DFT results

According to PBEsol on rescaled r2SCAN geometries, the H-N interstitial pair in tantalum (Ta) (Im$\bar{3}$m) (108-atom host supercell) (remark: not checked against measurements) has a binding energy (most stable structure identified, positive for attraction and negative for repulsion) of 0.064 eV. According to HSE06, Cr on Hf's site in monoclinic HfO2 (P21/c) (net spin 3 μB at charge -1 and 4 μB at charge -2) (remark: one vibration describes it poorly; the host also self-traps holes; such values missed their lab check) has a FWHM at 0 K of the luminescence from hole capture by a centre of charge -2 of 0.47 eV. At the LAK on r2SCAN geometries level, an O atom (bonded to 1 In and 2 Ga at 1.90 to 2.14 Å) in a-In–Ga–Zn–O with cation ratio In:Ga:Zn = 1:4:1 (pristine, quenched model 2) (remark: such values missed their lab check; a learned potential made the glass) shows a ¹⁷O quadrupolar coupling constant C_Q of 3.33 MHz. At the ωB97M-V/C-PCM//B3LYP-D4 level, the aqueous cleavage of the Si-N bond of Si(NHSiH3)2F-NHSiH3 (a cluster model of silicon nitride) by HO2⁻ (keeping its O-O bond) (3 extra explicit H2O, [etchant] = 1 M, associative pathway) (remark: this method missed its lab check; in ωB97M-V/SMD it lies below a neighboring minimum, so is no barrier from that side) shows a TS2 free energy referenced to the free reactants (H-transfer step, T = 25 °C) of 17.3 kJ mol⁻¹. At the r2SCAN level, diffusion of interstitial fluorine in tungsten (W) (Pm$\bar{3}$n) (F in 5-fold W coordination at the rate-determining saddle point for three-dimensional diffusion) shows a d$_{min}$(F-W) of 2.01 Å, a shortest distance from F to any W site of the undistorted host lattice of 1.63 Å and a fluorine hopping distance of 1.36 Å. According to transition-state theory on optB88-vdW//r2SCAN+rVV10, RuO4 adsorbed on a full inhibitor layer of ethanol (bound by EtOH → C2H5O* + ½ H2; 6.7 per nm²) on clean TiN(100) (1.78 nm² slab cell, gas phase at 10 Pa) (remark: not checked against measurements; its electronic state is in doubt; the adsorbed precursor is ionized, so this holds only at about one per cell; with estimated vibrations) has a base-10 logarithm of the equilibrium fractional coverage of the intact adsorbate at 250 °C, without reactions of -1.6. At the r2SCAN level, an O vacancy with added S near the interface of amorphous HfO2 on amorphous In3GaZn2O8 (0.1 Å into the amorphous HfO2 from interface 1) (remark: one site in one model; one charge is only metastable; the glass itself may hold the carrier; includes a wider rearrangement of the stack; the same calculation in HSE06 missed its lab check) shows a thermodynamic charge-state transition energy (+2/+1) measured from the valence band top of amorphous In$_{3}$GaZn$_{2}$O$_{8}$ of 1.23 eV. At the HSE06 on r2SCAN geometries level, an O atom (bonded to 1 In and 3 Zn at 1.97 to 2.14 Å) in amorphous In-Ga-Zn oxide (In:Ga:Zn = 2:1:3) (defect-free, quenched sample 2) (remark: such values missed their lab check; a learned potential made the glass; the sign means little, as η is near 1) shows a ¹⁷O quadrupolar coupling constant C_Q of 2.82 MHz. At the r2SCAN-D4//ωB97X-D3(BJ) level, gaseous TiCl(NH2) (name: amidochlorotitanium) (remark: the singlet is spin-contaminated, so the true gap is probably about twice this) shows a ΔE$_{elec}$(singlet − triplet) of 0.42 eV. At the PBE0-D3(BJ)//ωB97X-D3(BJ) level, the gas-phase dissociation Hguan → (CH3)2NC(NH)NCH(CH3)2 + iPr (parent molecule: N,N'-diisopropyl-N'',N''-dimethylguanidine) (remark: not checked against measurements) shows a bond dissociation energy (BDE) at 0 K of 3.13 eV. According to PBE0-D3(BJ)//ωB97X-D3(BJ), gas-phase negative ion formation via e⁻ + TiHCl → TiCl⁻ + H (remark: not checked against measurements) has a 0 K thermochemical limit for the reaction of 1.67 eV. At the HSE06 level, a substitutional cobalt impurity at the beryllium site (Co$_{Be}$) in wurtzite beryllium oxide (remark: this method missed its lab check on levels) shows a zero-phonon line (ZPL) for hole capture at q = -1 of 6.56 eV, a relaxation energy for hole capture in charge state -1 of 1.04 eV, a mean energy of the phonons coupled to hole capture by a centre of charge -1 of 111 meV, a lower bound on the Huang–Rhys factor S for hole capture in charge state -1 of 9.4, a crossing-point barrier for nonradiative multiphonon hole capture by the center in charge state -1 of 7.31 eV and an emission peak energy for radiative hole capture in charge state -1 of 5.52 eV. According to LAK on r2SCAN geometries, a Ga atom (neighbours O at 1.87, 1.90 and 1.92 Å; nearest metal Ga at 2.81 Å; 1.77 Å from the defect) with the most spin in its sphere at an O vacancy (charge +1; the missing O was bonded to 1 Ga and 2 Zn; nearest metals Ga at 1.8 Å, Zn at 2.6 Å, Zn at 2.8 Å, In at 3.0 Å and Ga at 3.7 Å) in InGaZnO$_{4}$ in a low-density amorphous state at 4.75 g/cm³ (remark: not checked against measurements; a learned potential made the glass; the isotropic part lacks core polarization; this form is never the stable one in HSE06) has a Ga-69 isotropic HFCC of 3031 MHz, a smallest-magnitude principal value of the ⁶⁹Ga hyperfine tensor of 2955 MHz, a gallium-69 principal hyperfine parameter A of intermediate magnitude of 2956 MHz and a principal ⁶⁹Ga hyperfine coupling constant of largest magnitude of 3181 MHz. According to ωB97M-V//ωB97X-D3(BJ), the gas-phase dissociation TaMeCl3⁺ → TaCl3 + CH3⁺ (remark: not checked against measurements; a ground state's spin is unsure; spin-contaminated) has an E$_{diss}$ at 0 K of 5.64 eV. At the PBE0-D3(BJ) on r2SCAN+rVV10 geometries level, one HCl molecule in densified amorphous SiO2 (at one cell's bottleneck, in a ring of 7 Si and 7 O atoms, centred 1.89 Å from the nearest atom of the undisturbed glass, closest contact H to O 1.53 Å) (remark: not checked against measurements; the glass is a bond-switching model; for the intact gas, which may also react with the glass) shows an activation energy for permeation, from the gas phase to the top of the easiest path through the glass of 2.59 eV and a percolation barrier for diffusion through the glass, measured from the deepest site of 2.61 eV. According to rev-vdW-DF2//r2SCAN+rVV10, the etch step (*Ge)(*Si)GeCl2 + HCl(g) → (*Si)GeCl3 + *GeH (HCl breaking the Ge-Ge back bond; once the site has reacted with 1 Cl2) on Cl/Si$_{0.5}$Ge$_{0.5}$(100)-(2×1) at a coverage of one Cl on each dimer atom (at the Ge that starts bonded to Cl at 2.18, Cl at 2.27, Si at 2.44 and Ge at 2.52 Å, whose 2.52 Å bond breaks, 1.22 nm² cell) (remark: not checked against measurements; includes the strain of a crowded layer; one random arrangement of the alloy) has an E$_{ads}$ of the reactant (negative if bound) of -0.16 eV and a product energy relative to the separated reactants of -0.18 eV.